Within r2SCAN+rVV10, Li3BiBr6 (No. 5) is found to have a calculated electronic band gap of 3.6 eV.